DFT results

When a surface Ga atom (bonded to 3 N, and to N of the adsorbate; 0.1 Å above the adsorbate-free surface's top heavy atom) beside the adsorbed product of the step SiMe3(NMe2) → SiMe3* + NMe2* on clean GaN(10-10) surface (adsorbed at a surface density of 1.01 × 10¹⁴ per cm²) is calculated with r2SCAN ΔSCF on r2SCAN+rVV10 geometries (remark: its lab check passed, but had no case like this; its calibration, in a metal, may not carry over; the product may have lower forms), the BE(Ga 2p3/2) relative to E_vac of the surface prior to adsorption (single-line experimental calibration) is 1121.74 eV. When the dissociative attachment process e + GeF3Cl → F⁻ + GeF2Cl in the gas phase is calculated with CCSD(T)//ωB97X-D3(BJ) (remark: not checked against measurements), the minimum energy thermochemically required for the reaction at 0 K is 2.03 eV. We ran r2SCAN+rVV10 on the reaction pyridine → C5H4N* + H* (by C-H scission) on bare Cu(111) (0.88 nm² cell) and found that its C–H separation at the saddle point for the bond that breaks is 1.57 Å, its lower bound on the imaginary frequency of the transition state is 1014 cm-1 and its ZPE(TS) − ZPE(separated reactants) is -0.17 eV. We ran ωB97X-D3(BJ) on gaseous InMe3(OMe2)⁻ (doublet, in loosely held pieces, anion of: (dimethyl ether)trimethylindium) (remark: the ion is at best metastable) and found that its net atomic charge of indium in the Hirshfeld scheme is 0.09 e and its spin population (Hirshfeld) of the indium atom is 0.74. We ran rev-vdW-DF2 on the reaction MoO(NH3)(OH)* → MoO(NH3)* + OH* on Mo/N-terminated β-Mo2N(001) (remark: this method missed its lab check) and found that its E_TS − E_IS, with the adsorbed reactant as initial state is 1.00 eV. When the gas-phase ion-pair formation e⁻ + AsCl2(NHtBu) → AsCl2⁻ + NHtBu⁺ (rearranged) + e⁻ is calculated with r2SCAN-D4//ωB97X-D3(BJ) (remark: not checked against measurements; a ground state's spin is unsure), the minimum energy thermochemically required for the reaction at 0 K is 6.04 eV. We ran transition-state theory on rev-vdW-DF2//r2SCAN+rVV10 on the reaction [C5H7O2]* + Ru(chd)(CO)3 → [C5H7O2]Ru(chd)(CO)2* + CO (Ru(chd)(CO)3 = tricarbonyl(1,3-cyclohexadiene)ruthenium) at a full inhibitor layer of acetylacetone (enol) (bound by Hacac → C5H7O2* + ½ H2; 2.5 per nm²) on bare Ru(0001) (1.57 nm² cell, gas at 10 Pa) (remark: not checked against measurements; an unconfirmed saddle; with estimated vibrations) and found that its log10(k/s⁻¹) from the adsorbed state at 250 °C is -7.0. We ran HSE on an O vacancy (charge +1; the missing O was bonded to 4 In; nearest metals In at 1.9 Å, In at 2.3 Å, In at 2.5 Å, In at 2.7 Å and In at 3.6 Å) in amorphous indium gallium zinc oxide with an atomic ratio of In:Ga:Zn = 2:1:1 (remark: not checked against measurements; a learned potential made the glass) and found that its energy relative to the average of the two neighboring charge states (positive if this form is never stable) is 0.49 eV.